First-principles data

O vacancy with added N near the GeO2/Ge(001) interface, at a depth of 0.4 Å in amorphous GeO2 from interface 1 by r2SCAN (remark: one site in one model; not checked against measurements) → binding energy (positive if bound) relative to a free N atom (charge +1 before and after) 4.56 eV, binding energy (positive if bound) relative to a free N atom (charge 0 before and after) 4.16 eV, binding energy (positive if bound) relative to a free N atom (charge -1 before and after) 4.91 eV, binding energy (positive if bound) relative to a free N atom (Fermi level at the VBM of Ge) 4.27 eV, binding energy (positive if bound) relative to a free N atom (Fermi level at mid-gap of Ge) 4.40 eV, binding energy (positive if bound) relative to a free N atom (Fermi level at the CBM of Ge) 4.53 eV
oxygen vacancy with incorporated nitrogen near the interface between amorphous HfO2 and the amorphous InGaZn4O7 beneath it, at a depth of 1.8 Å in amorphous InGaZn4O7 from interface 1 by HSE06 (remark: one site in one model; a lower structure may be missing; the defect moves or rebonds away from this site; includes a wider rearrangement of the stack; not checked against measurements) → binding energy (positive if bound) relative to a free N atom (Fermi level at the VBM of amorphous InGaZn4O7) 7.25 eV, binding energy (positive if bound) relative to a free N atom (Fermi level at mid-gap of amorphous InGaZn4O7) 3.58 eV
oxygen vacancy with incorporated nitrogen near the interface between amorphous HfO2 and the amorphous In2O3 beneath it, at a depth of 1.3 Å in amorphous In2O3 from interface 1 by HISS (remark: one site in one model; a nearby site is lower; a lower state of another sort isn't counted; a lower structure may be missing; the passivant doesn't stay bonded at the defect; includes a wider rearrangement of the stack; an unsure charge correction; not checked against measurements) → binding energy (positive if bound) relative to a free N atom (Fermi level at the VBM of amorphous In2O3) 10.22 eV, binding energy (positive if bound) relative to a free N atom (Fermi level at mid-gap of amorphous In2O3) 5.77 eV